Crystal  Symmetry  Method  Result  observed
YSiTe3  P-1  DFT (r2SCAN)  density 4.67 g/cm³; energy above competing phases -19 meV/atom; cohesive energy 4.05 eV/atom  -
orthorhombic mercury telluride HgTe  Pnma  r2SCAN+rVV10  density 8.41 g/cm³; energy above competing phases 71 meV/atom; cohesive energy 1.71 eV/atom  HgTe (F-43m): cohesive energy 71.7 kcal/mol; HgTe (cubic, F-43m): density 8120 kg/m³, or 8.12 g/cm³
orthorhombic Ti4SiB6  Cmmm  DFT (r2SCAN)  density 4.51 g/cm³; energy above competing phases 121 meV/atom; cohesive energy 6.44 eV/atom; states at Fermi level 0.34 per eV per atom  -
orthorhombic GaCuTeSe  I2_12_12_1  r2SCAN+rVV10  density 5.84 g/cm³; energy above competing phases 24 meV/atom; cohesive energy 3.51 eV/atom  -
OsC2O2I2  P-1  r2SCAN+rVV10  density 4.96 g/cm³; cohesive energy 5.21 eV/atom  -
monoclinic IrRuSb2Te2  P2_1  DFT (r2SCAN)  density 9.82 g/cm³; energy above competing phases 121 meV/atom; cohesive energy 4.15 eV/atom; states at Fermi level 0.78 per eV per atom  -
monoclinic tantalum molybdenum nitride Ta8MoN15  C2/m  DFT (r2SCAN)  density 9.53 g/cm³; energy above competing phases 35 meV/atom; cohesive energy 7.03 eV/atom  -
hexagonal Sc4C2SbHF  P6_3mc  DFT (r2SCAN)  density 4.44 g/cm³; energy above competing phases 24 meV/atom; cohesive energy 5.45 eV/atom; states at Fermi level 0.21 per eV per atom  -
triclinic calcium magnesium molybdenum sulfide CaMgMo6S8  P1  DFT (r2SCAN)  density 4.94 g/cm³; energy above competing phases -3 meV/atom; cohesive energy 4.91 eV/atom  -
trigonal magnesium palladium telluride MgPd3Te6  P-31m  DFT (PBEsol)  density 7.71 g/cm³; energy above competing phases 84 meV/atom; states at Fermi level 0.60 per eV per atom  -
Hg2CdZn2Be3Te8  P-4  r2SCAN+rVV10  density 6.30 g/cm³; energy above competing phases 16 meV/atom; cohesive energy 2.76 eV/atom  -
GeNb6O16  P-1  DFT (r2SCAN)  density 5.19 g/cm³; energy above competing phases 9 meV/atom; cohesive energy 6.57 eV/atom  -
tetragonal niobium technetium boride Nb2TcB2  P4/mbm  DFT (r2SCAN)  density 8.50 g/cm³; energy above competing phases -29 meV/atom; cohesive energy 7.05 eV/atom; states at Fermi level 0.39 per eV per atom  -
Rb2Pt3SnTe6  R-3m  vdW-DF-cx  density 7.25 g/cm³; energy above competing phases 107 meV/atom  -
cubic intermetallic YScCu2  Fm-3m  DFT (r2SCAN)  density 5.73 g/cm³; energy above competing phases 34 meV/atom; cohesive energy 4.21 eV/atom; states at Fermi level 0.57 per eV per atom  -
triclinic copper vanadium oxide CuV2O5  P1  DFT (r2SCAN)  density 4.54 g/cm³; energy above competing phases -2 meV/atom; cohesive energy 5.62 eV/atom  -